Simulation summary

Task: estimate the r2SCAN+D3(BJ) result for TiSSe (P-3m1).
Answer: formation energy from the elements -1.45 eV atom⁻¹